formula & system & functional & remark & result \\
\hline
CH$_{3}$NC(CH$_{3}$)N* ⟶ CH$_{3}$CNCH$_{3}$* + N* dissociation on the mixed Ru/Si-terminated (110) facet of RuSi (CsCl type) & - & r2SCAN+rVV10//rev-vdW-DF2 & not checked against measurements & reaction energy (each species adsorbed separately) 0.32 eV \\
β-Si$_{3}$N$_{4}$(0001) slab carrying 6.0 OH and 6.0 NH surface groups per nm² & reaction OH* + Hacac → acac* + H2O (Hacac = acetylacetone (enol)), 1.50 nm² supercell & optB88-vdW//r2SCAN+rVV10 & not checked against measurements; the slab has a lower form & reaction energy (from the separated reactants to the adsorbed products) -0.40 eV; reaction energy (from the separated reactants to the separated products) 0.03 eV; desorption energy of the gaseous product 0.43 eV \\
dissociation of adsorbed CH$_{3}$C(O)$_{2}$CHC(CH$_{3}$)O into adsorbed acetylacetonate and adsorbed O on Cu(111) & acac: acetylacetonate & r2SCAN+rVV10//rev-vdW-DF2 & not checked against measurements & reaction energy (each species adsorbed separately) -0.27 eV \\
surface reaction CH$_{2}$_ads → CH_ads + H_ads on CoSi(100), Co/Si termination & - & r2SCAN+rVV10//rev-vdW-DF2 & not checked against measurements; the slab's lower magnetic state isn't used & reaction energy (each species adsorbed separately) 0.07 eV \\
reaction Co(iPr-amd)* + H* → Co* + HiPr-amd* on Co(0001) & HiPr-amd: N,N'-diisopropylacetamidine, iPr-amd: N,N'-diisopropylacetamidinate & RPBE//rev-vdW-DF2 & this method puts whole depositions too far uphill & reaction energy (each species adsorbed separately) 0.72 eV \\
clean (100)-oriented TiN surface & reaction [C5H7O2]* + MoCp2H2 → H* + [C5H7O2]MoH(C5H5)2* (MoCp2H2 = bis(cyclopentadienyl)dihydridomolybdenum) at a full inhibitor layer of acetylacetone (enol) (bound by Hacac → C5H7O2* + ½ H2; 3.4 per nm²), less one molecule per cell,, 1.78 nm² supercell & optB88-vdW//r2SCAN+rVV10 & not checked against measurements; a spectator ligand has slipped on or left its metal & reaction energy (from the separated reactants to the adsorbed products) 2.23 eV \\
amorphous Si$_{40}$C$_{44}$H$_{60}$ (SiC:H, [H] = 42 at.%) & reaction Si-CH3 + HF → Si-F + CH4 of one molecule with one Si-CH3 bond, one representative site: d(Si–C) = 1.88 Å, attacked Si neighbors 4 C, leaving C neighbors 3 H + 1 Si, ∠Si–C–X = 106°, 108°, 120° from this bond & r2SCAN+rVV10 & this method missed its lab check on reaction energies; the glass is a bond-switching model & reaction energy (from the free gas and the empty glass, with the by-product removed to the gas, negative if favourable) -1.72 eV \\
Si$_{0.5}$Ge$_{0.5}$(100)(2×1) with one F per dimer atom & etch step (*Si)SiF3 → *SiF + SiF2(g) (SiF2 leaving; once the site has reacted with 2 F2), starting site geometry: one Si bound to F (1.56 Å), F (1.59 Å), F (1.60 Å) and Si (2.34 Å), cell area: 1.22 nm² & r2SCAN+rVV10 & this method missed its lab check on desorption; one random arrangement of the alloy & reaction energy (to the separated products) 2.66 eV \\